## tetragonal Cs₂CrClBr₅ [I4mm, no. 107], AFM, alternating (101) planes
GGA-PBEsol results
calculated band gap E_g: 0.0 eV

## monoclinic Cr₃WTi₂C₆ [C2/m, no. 12], uniaxial strain ε = -4.5% along [010]
BEEF-vdW results
magnetic moment per atom: 0.4 μB per atom

## tetragonal YScGe [I4/mmm, no. 139]
BEEF-vdW results
E_f: -0.7 eV/atom

## orthorhombic BaBF₅ [Pmn2₁, no. 31], (001) in-plane biaxial strain of +1.5%
HSE03 results
calculated band gap E_g: 9.4 eV

## monoclinic Ag₂SiTe₃ [Cc, no. 9]
HSE06 results
average distance from the Te site to its first coordination shell: 2.657 Å

## cubic NbCo₂Si [Fm-3m, no. 225]
r²SCAN results
cell volume per atom: 13 Å3/atom

## trigonal W₂Re₂S₃Te₅ [P3m1, no. 156]
rVV10 results
density ρ: 8.780 g/cm³
avg. NN distance r_NN: 2.628 Å
a-axis length: 3.464 Å
unit-cell parameter c: 26.83 Å
average distance from the W site to its 6 nearest neighbors: 2.686 Å

## orthorhombic NbWMo₂Rh₂ [Imm2, no. 44]
HSEsol results
calculated band gap E_g: 0.0 eV

## 2H-strontium nickelate, +3% strain along the [1-100] axis, no transverse cell relaxation
HISS results
calculated minimum direct energy gap: 3.897 eV

## RbBaP [F-43m]
LDA results
min. optical phonon freq. at Γ (imag. as negative): 87.92 1/cm

## tetragonal AgZnNbO₄ [I-4, no. 82], (001) in-plane biaxial strain of +1.5%
SG4 results
cell volume per atom: 16 Å3/atom

## kyanite (Al₂SiO₅)
GW (G0W0 from HSE06) results
calculated minimum direct energy gap: 9.318 eV
experimental value: band gap = 9.4 eV (kyanite, 300 K, normal-incidence specular reflectance)

## NaAgIn2Se4 [Aem2]
GGA-PBEsol results
remark: doubtful: the gap is so narrow that the bands may be crossed or inverted
calculated band gap E_g: 0.1 eV

## tetragonal Ga₇N₂P₅ [I-4m2, no. 119]
LAK results
cell volume per atom: 18 Å3/atom

## tetragonal ScTiPd₆ [P4/mmm, no. 123], (001) in-plane biaxial strain of -2%
r²SCAN results
a-axis length: 3.859 Å
unit-cell parameter c: 8.067 Å
density ρ: 10.11 g/cm³
avg. NN distance r_NN: 2.729 Å
shortest Ti nearest-neighbour distance: 2.729 Å
maximum first-shell Ti–neighbour separation r_max: 2.745 Å

## hexagonal CuCoAl [P-62m, no. 189]
GGA-PBEsol results
magnetic moment per atom: 0.2 μB per atom

## hexagonal V₄AuAlC₂ [P-6m2, no. 187]
LDA (VWN) results
DOS within ~0.2 eV of E_F: 0.493 states/eV per atom

## Ba2CuO3 [Immm], -1.2% uniaxial strain along [010]
SCAN+rVV10 results
DOS within ~0.2 eV of E_F: 0.115 states/eV per atom

## rhombohedral butter of arsenic [R-3, no. 148]
rev-vdW-DF2 results
remark: without LO-TO splitting
top zone-centre optical mode: 366 1/cm

## cubic Mo₃As [Pm-3n, no. 223]
SOGGA results
cell volume per atom: 15 Å3/atom

## cubic SrCaFeH₆ [F-43m, no. 216]
LDA results
remark: doubtful
hole effective mass (harmonic mean over directions): 8.927 m_e

## tetragonal NaCo₄F₁₃ [I-4, no. 82]
PBE+U results
cell volume per atom: 12 Å3/atom

## monoclinic N₂S₃O₂ [C2/c, no. 15]
B1WC results
calculated minimum direct energy gap: 2.475 eV

## rhombohedral SrIn [R-3m, no. 166], R-3m symmetry prior to optimization
HSE12s results
DOS within ~0.2 eV of E_F: 0.260 states/eV per atom
mean carrier speed at the Fermi energy: 3.181 10⁵ m/s
arithmetic mean of the Voigt and Reuss shear moduli: 14.93 GPa
polycrystalline Young's modulus (Hill): 36.39 GPa
single-crystal elastic constant C11: 46.95 GPa
single-crystal elastic constant C12: 19.64 GPa